DFT results

FeRh₂S₄(111) (space group Fd-3m) (Rh-terminated, with Fe beneath, from the bulk band edges) was studied in r2SCAN, where its EA equals 3.67 eV.

The S self-interstitial in ordered SrSe₀.₂₅S₀.₇₅ (space group C2/m) (growth conditions most conducive to defect formation) was studied in r²SCAN+rVV10 with HSE06 band edges, where its formation energy with the Fermi level at midgap equals 1.68 eV.